DFT results

ScAsS [P4/nmm] by r2SCAN => formation energy -1.5 eV per atom
Nb2PTe2 [P-3m1] by r²SCAN+rVV10 => formation energy -0.7 eV per atom
K2HfO3 [P63/mcm] by r²SCAN+rVV10 => formation energy -2.7 eV per atom
LaCuZnSb2 [P3m1] by r2SCAN => formation energy -0.6 eV per atom
Ba2Sb2HF [Pm] by r²SCAN+rVV10 => formation energy -1.6 eV per atom
Ga [P-3m1] by r²SCAN+rVV10 => formation energy 0.1 eV per atom
antiperovskite Mg3BiN by r²SCAN+rVV10 => formation energy -0.7 eV per atom
Ti2PoO6 [P-31m] by HSE06 => formation energy -2.4 eV per atom